Calculated properties

Crystal & Space group & Method & Stiffness matrix element C44 [GPa] & Poisson's ratio (Hill) & Polycrystalline longitudinal elastic wave velocity v$_l$ [km/s] & Transverse acoustic velocity v$_T$ in polycrystalline form [km/s] & Debye temperature (elastic) [K] \\
\hline
Cd$_2$ZnSeTe$_2$ & I-4m2 & PET-MAD-S 1.6 (machine-learned potential) & 25.37 & 0.315 & 3.488 & 1.813 & 192.7 \\
Sc$_4$Rh$_2$AuCu & R-3m & PET-MAD-S 1.6 (machine-learned potential) & 44.36 & 0.335 & 4.740 & 2.361 & 304.8 \\